Computed values

| compound | space group | functional | result |
|---|---|---|---|
| magnesium boronitride | P4/mmm | HSE06 | C33 292.8 GPa; C44 26.83 GPa; Hill-averaged Poisson ratio 0.301; longitudinal sound velocity v_l (polycrystalline) 8.486 km/s; transverse sound velocity v_t of the polycrystalline aggregate 4.529 km/s; Debye characteristic temperature from elastic data 684.6 K |
| LaCu2Zn3 | P6/mmm | PBEsol | C33 168.9 GPa; C44 50.72 GPa; isotropically averaged Drude plasma energy 5.011 eV; basal-plane Drude plasma energy ħω_p 4.846 eV; Drude plasma energy ħω_p along the c axis 5.325 eV; orientation-averaged ρλ product 12.06 10⁻¹⁶ Ω m² |
| SrC6 | R-3m | HSEsol | C33 116.2 GPa; C44 20.34 GPa; Hill-averaged Poisson ratio 0.233 |
| ordered Ba0.5Ca1.5Zn | P4mm | PBEsol | C33 35.88 GPa; C44 14.92 GPa; Hill-averaged Poisson ratio 0.231; longitudinal sound velocity v_l (polycrystalline) 3.575 km/s; transverse sound velocity v_t of the polycrystalline aggregate 2.116 km/s; Debye characteristic temperature from elastic data 221.1 K |
| RaInO6I | P312 | LDA | C33 100.9 GPa; C44 37.33 GPa; Hill-averaged Poisson ratio 0.330; longitudinal sound velocity v_l (polycrystalline) 4.601 km/s; transverse sound velocity v_t of the polycrystalline aggregate 2.317 km/s; Debye characteristic temperature from elastic data 305.8 K |
| MgTaI4 | R-3m | rVV10 | C33 34.57 GPa; C44 7.99 GPa; Hill-averaged Poisson ratio 0.282 |
| PtMoTe4 | P-6m2 | LDA | C33 58.68 GPa; C44 30.39 GPa; Hill-averaged Poisson ratio 0.255 |
| LaIrGa3 | I4mm | PBEsol | C33 159.4 GPa; C44 33.88 GPa; isotropically averaged Drude plasma energy 4.850 eV; basal-plane Drude plasma energy ħω_p 5.306 eV; Drude plasma energy ħω_p along the c axis 3.775 eV; orientation-averaged ρλ product 12.21 10⁻¹⁶ Ω m² |